TiTc2Si (Fm-3m), (110) surface by r²SCAN => electron work function 4.5 eV
L12 MnPt3 (Pm-3m), (111) surface by r²SCAN => electron work function 5.1 eV
Nd2Ni2Sn (Immm), (112) surface, no spin by r²SCAN => electron work function 3.4 eV
rock-salt ZrN(100) by r²SCAN => electron work function 2.1 eV [lab value: ZrN (Fm-3m): work function = 3.9 eV]
Li2PtGa (P63/mmc), (0001) surface by r²SCAN => electron work function 2.9 eV
Fe5Ga2Si (I4/mmm), (100) surface by r²SCAN => electron work function 4.6 eV
Ti2HgBC(0001) (R-3m) by r²SCAN => electron work function 4.5 eV
Fe3Si(221) (Pm-3m) by r²SCAN => electron work function 4.4 eV
NaPaPd6(211) (P4/mmm) by r²SCAN => electron work function 3.7 eV
LiPdIn2(110) (Fm-3m) by r2SCAN+rVV10 => electron work function 3.8 eV
MgTa4C5(001) (I4/m) by r²SCAN => electron work function 3.8 eV
Sc4O5 (I4/m), (100) surface by r²SCAN => electron work function 2.8 eV